Calculated properties

At the r2SCAN level, Sn substituting for Ga neighboring B substituting for Ga in GaN (charge +1, C1 symmetry, local vibrational mode: the 2nd highest of 7) (remark: may lie within the host's longitudinal optical band) shows an isotopic shift Δν in the harmonic approximation (¹⁰B relative to ¹¹B at the B atom of the defect) of 14.1 cm^-1. According to r2SCAN, an interstitial O atom in InP (charge 0, C1 but nearly Cs symmetry, local vibrational mode: the 5th highest of 5 found about its light atoms, in a phonon gap) (remark: its lab check passed, but had no case like this; the defect has a further local mode, which wasn't calculated) has an isotopic shift in harmonic frequency when the defect's ¹⁶O is replaced by ¹⁸O of -4.8 cm^-1. According to r2SCAN, an interstitial H atom neighboring Y substituting for La in hexagonal La2O3 (space group P-3m1) (charge -1, Cs symmetry, local vibrational mode: the 2nd highest of 4) has a Δω_harm (H→D at the defect) of -258.2 cm^-1 and a harmonic H/D frequency ratio with the defect's H replaced by D of 1.365. At the r2SCAN level, an interstitial Li atom neighboring a Ga-on-As antisite in GaAs (charge 0, Cs but nearly C3v symmetry, local vibrational mode: the 4th highest of 4, mostly of atoms other than the defect's Li) (remark: a nearby empty level may soften the modes too much; may lie within the host's longitudinal optical band) shows a harmonic frequency shift on replacing the defect's ⁷Li with ⁶Li of 0.9 cm^-1.